Calculated properties

| Compound | Symmetry | System | Method | Remark | Result |
|---|---|---|---|---|---|
| monoclinic HfO₂ | P2₁/c, #14 | O monovacancy next to Si incorporated on the Hf sublattice, 3-coordinate O site, mean O–Hf bond length 2.08 Å, spin-only moments 0 μB (charge -2) and 1 μB (charge -3), charge -3 in a higher-lying local minimum | r2SCAN | a lower electronic state was found; it has rearranged away from the named sites; one charge is never the lowest (negative U); such barriers missed their lab check, and real ones can be far lower | classical barrier for electron capture at charge state -2 (configuration-coordinate diagram) 0.23 eV |
| beta-Ga2O3 | C2/m | Li on Ga's site next to Ti on Ga's site, charge 0, spin 1/2, on the Ga site with 4 O at a mean 1.84 Å and the Ga site with 6 O at a mean 2.00 Å, about C1 symmetry, nucleus: Ga with 4 O at 1.82 to 1.86 Å, 3.3 Å from the atom with the most spin | PBEsol on HSE06 geometries | - | nuclear quadrupole coupling constant (NQCC) of gallium-69 16.4 MHz; Voronoi atomic spin population ρ -0.001 electrons |
| homogeneous gas-phase protolytic reaction between WCl₆ and HBr producing WBrCl₅ and HCl | - | - | CCSD(T)//ωB97X-D3(BJ) | the same calculation in ωB97M-V missed its lab check on activation energies; its basis overbinds saddles with such heavy atoms, so the barrier is probably too low | singlet TS enthalpy relative to isolated reactants (T = 298 K) 108.8 kJ/mol |
| amorphous Ga-Zn oxide (Ga:Zn = 1:1) | - | O atom (bonded to 1 Ga and 3 Zn; 3.87 Å from the defect) at an O vacancy holding one H (charge -1; as H on metal; the missing O was bonded to 2 Ga and 2 Zn; nearest metals Ga at 1.1 Å, Ga at 1.7 Å, Zn at 2.3 Å, Zn at 2.4 Å and Zn at 3.5 Å) | HSE06 on r²SCAN geometries | such values missed their lab check; a learned potential made the glass; metals trap two of the electrons | nuclear quadrupole coupling constant C_Q of ¹⁷O -3.29 MHz |
| polar orthorhombic (Pca21) HfO2 with Ba on 3.12% of the cation sites and W on 3.12% of the cation sites | - | stress-free, one quasi-random Hf30BaWO64 cell, uniform polarization reversal through the tetragonal structure | r²SCAN+rVV10 | not checked against measurements; the tetragonal structure is distorted | ferroelectric switching barrier 60.5 meV per formula unit; energy of the switched state relative to the initial state, with the dopant sites unchanged -11.8 meV per formula unit; spontaneous polarization P_s (half the switched charge along c) 52.6 μC cm⁻² |
| the reaction Hf(HN(CH3)2)(N(CH3)2)3N* → Hf(N(CH3)2)3N* + HN(CH3)2* on Hf/N-terminated HfN(100) | - | - | r²SCAN+rVV10//rev-vdW-DF2 | this method puts whole depositions too far uphill | reaction energy at infinite separation of the adsorbed species -0.29 eV |
| 4H-SiC | P63mc | Ge on Si's site next to S on C's site, on the hexagonal site of C and the hexagonal site of Si, net spin 0 μB at charge +2 and 1 μB at charge +1 | HISS | the pair isn't bound at some charges; from an extrapolated curve; such values missed their lab check | lattice relaxation energy in charge state +1, starting from the relaxed structure of charge state +2 0.53 eV; S (q = +1, from the q = +2 geometry) 11 |
| otherwise H-covered diamond(111) | - | reaction PH2* → PH* + H* (decomposition of an adsorbed fragment; the group's H moves to a surface C atom that is two bonds from its site) at two neighbouring top atoms (C-PH2 and bare C), 0.88 nm² cell | RPBE//r²SCAN+rVV10 | not checked against measurements | reaction energy -0.75 eV |
| H-covered rutile SnO₂(110) at 3.1 H/nm², starting from the bare surface | - | 1.29 nm² surface cell | HSE06//r²SCAN+rVV10 | a rebuilt layer, which a real surface needn't reach; electrons probably enter the slab's conduction band, so it's sensitive to the cell and method; sensitive to the slab's thickness | E_vac(modified) − E_vac(unmodified), each relative to the potential deep in the slab -1.74 eV |
| Li-doped ZnO in the planar-constrained layered hexagonal phase (8.33% cation substitution, compensating vacancies at 4.17% of O sites) | - | fully relaxed, single Zn₄₄Li₄O₄₆ SQS | HSE06 on r²SCAN+rVV10 geometries | this method missed its lab check | calculated energy gap (counting any defect levels) 2.33 eV |
| non-crystalline Ga-Zn oxide of metal composition Ga:Zn = 1:2 | - | Ga atom (bonded to 4 O at 1.83 to 1.88 Å) (the higher in coupling of 2 such), defect-free, melt-quenched sample 6 | r2SCAN | such values missed their lab check; a learned potential made the glass; the sign means little, as η is near 1 | C_Q(⁷¹Ga) 12.2 MHz; quadrupolar asymmetry parameter η_Q 0.90 |
| wurtzite AlN | P63mc | B on Al's site next to a vacancy of Al, charge -1, spin 1, about C1 symmetry, nucleus: Al with 4 N at 1.87 to 1.93 Å, 3.02 Å from the atom with the most spin | DD-PBE0 on HSE06 geometries | the isotropic part lacks core polarization | ²⁷Al isotropic hyperfine coupling constant -14.5 MHz; axial part b of the aluminum-27 hyperfine interaction (A∥ = A_iso + 2b) 0.49 MHz |
| hydroxylated (0001) surface of α-Al₂O₃ with OH coverages of 5.1 nm⁻² (terminal) and 5.1 nm⁻² (bridging) | - | C atom (bonded to 3 H and C; 2.4 Å above the adsorbate-free surface's top heavy atom) of intact adsorbed acetylacetone (enol), coverage = 0.73/nm2 | r²SCAN ΔSCF on r²SCAN+rVV10 geometries | not checked against measurements; a bond of the surface opens | C 1s chemical shift ΔE_b against C with 3 H and one C as neighbours (the heavy one at 1.49 Å) in acetylacetone vapour 0.71 eV; initial-state part of the C 1s shift (relative to C bonded to 3 H and C in gaseous Hacac, 1.49 Å from its heavy neighbour) 1.53 eV; final-state (screening) part of the C 1s shift (relative to C bonded to 3 H and C in gaseous Hacac, 1.49 Å from its heavy neighbour) -0.82 eV |
| InAl3As4 | P-43m | interstitial Si, an ordered alloy | r²SCAN with HSE06 band edges | a lower state may be missing | zero-phonon transition energy for hole capture by the q = +1 defect 1.11 eV; lattice relaxation energy for hole capture by the +1 charge state 0.33 eV; average phonon energy for hole capture in charge state +1 27 meV; HR factor S, lower limit (h⁺ capture, charge state +1) 12.1; classical hole capture barrier (q = +1) 0.46 eV; FWHM at 300 K of the luminescence from hole capture by a centre of charge +1 0.32 eV |
| SnSe₂ monolayer supported on a polar α-In₂Se₃-like Al₂Se₃ monolayer | - | 1×1 on 1×1 supercell, polar layer strained to match, polarization pointing away from SnSe₂, which sits on the sixfold-coordinated side | rev-vdW-DF2 | not checked against measurements; sensitive to the choice of valence shells | interlayer adhesion energy 17.75 meV/Å²; distance from the top atomic plane of the lower layer to the bottom atomic plane of the upper layer 3.050 angstrom |
| BN | F-43m | Mg on B's site, net spin 2 μB at charge +1 and 1 μB at charge 0 | HISS | this method missed its lab check | donor level (0/+) above E_v 0.16 eV; donor ionization energy (0/+) 6.49 eV |
| non-crystalline In–Ga–Zn oxide with [In]:[Ga]:[Zn] = 2:3:1 | - | O atom (bonded to 1 In, 1 Ga and 1 Zn; 3.64 Å from the defect) at an O vacancy (charge 0; the missing O was bonded to 2 In, 1 Ga and 1 Zn; nearest metals In at 1.9 Å, Ga at 2.2 Å, Zn at 2.4 Å, In at 2.8 Å and Ga at 3.5 Å) | r2SCAN | such values missed their lab check; a learned potential made the glass | nuclear quadrupole coupling constant C_Q of ¹⁷O 3.53 MHz; quadrupolar asymmetry parameter η_Q 0.44 |
| non-crystalline In–Ga–Zn oxide with [In]:[Ga]:[Zn] = 4:1:1 | - | In atom (bonded to 6 O; 2.76 Å from the defect) at interstitial H (charge -1; as H on metal; nearest metals Ga at 1.6 Å, In at 2.8 Å, In at 3.1 Å, In at 3.3 Å and Ga at 3.3 Å) | r2SCAN | not checked against measurements; a learned potential made the glass; usually not the lowest form at this charge; without the cell's charged background, about 0.2 eV higher per unit of positive charge; with the core hole its sign may differ | initial-state chemical shift of the In 1s binding energy from its mean in the defect-free film -0.09 eV; ΔE_B(In 1s, initial state) with respect to the same site in the defect-free cell 0.09 eV |
| wurtzite GaN | P6₃mc, #186 | P interstitial defect, charge state q = 0, spin S = 1/2 | PBEsol | from a small supercell, whose images affect the defect strongly | d(P–N) to the closest N atom 1.63 angstrom; bond-stretching force constant k between P and its nearest N neighbor 31.0 eV/Å²; d(P–Ga) to the closest Ga atom 2.15 angstrom; bond-stretching force constant k between P and its nearest Ga neighbor 15.3 eV/Å²; d(P–Ga) for the 2nd closest Ga atom 2.17 angstrom; k_stretch(P–Ga) for the 2nd closest Ga atom to P 14.0 eV/Å² |
| one Y atom on free-standing monolayer 1H-WS2 with O in place of one S of the upper face | - | - | rev-vdW-DF2 on r²SCAN+rVV10 geometries | not checked against measurements | out-of-plane diffusion barrier across the sheet from the top side, from the landing site 6.07 eV; bottom-to-top penetration barrier (E_b) from the as-landed adsorbed state 4.83 eV |
| ordered Hf₀.₅Zr₀.₅O₂ | Pc, #7 | N incorporated on the O sublattice next to F incorporated on the O sublattice, polar orthorhombic phase, Hf and Zr in alternate (001) planes, charge +1, spin 1/2, on the O site with 1 Hf and 2 Zr at a mean 2.11 Å and the O site with 2 Hf and 1 Zr at a mean 2.11 Å, about C1 symmetry, nucleus: Hf with 1 N at 2.11 Å and 6 O at 2.12 to 2.23 Å, 2.11 Å from the atom with the most spin | r²SCAN on HSE06 geometries | this charge is never the stable one | Voronoi atomic spin population ρ -0.005 electrons |
| sphalerite (ZnS) | - | H interstitial defect next to Ag incorporated on the Zn sublattice, charge 0, atom: S with 1 H at 1.37 Å and 3 Zn at 2.39 Å, 1.4 Å from the defect | r²SCAN ΔSCF | such values missed their lab check, which had only other elements | S 2p core-level shift relative to the perfect crystal 1.00 eV; initial-state term of ΔE_B(S 2p) (defective minus perfect crystal) 0.86 eV; final-state contribution to the S 2p core-level shift relative to the perfect crystal 0.14 eV |
| R3m InGaZnO₄ with 11.1% of the Zn atoms replaced by B (1.4×10²¹ cm⁻³) | - | crystalline, Ga and Zn in distinct layers, ordered neutral dopants, lattice constants fixed at pristine r2SCAN values, dopant site symmetry m, SOC neglected | HSE06 on r²SCAN geometries | not checked against measurements; another form is close in energy, and other methods may prefer it | Fermi level position above the CBM (pristine host, same electron density, compensating jellium) 1.374 eV |
| monoclinic ZrO₂ | - | Si incorporated on the Zr sublattice next to Al incorporated on the Zr sublattice, net charge -1 e | r2SCAN | - | net Bader charge of one oxygen atom located 0.9 Å from the centre of the defect -1.56 e; net Bader charge of one oxygen atom located 1.9 Å from the centre of the defect -1.50 e; net Bader charge of one oxygen atom located 2.2 Å from the centre of the defect -1.44 e; net Bader charge of one oxygen atom located 2.5 Å from the centre of the defect -1.50 e; net Bader charge of one oxygen atom located 2.6 Å from the centre of the defect -1.45 e; net Bader charge of one oxygen atom located 2.7 Å from the centre of the defect -1.39 e |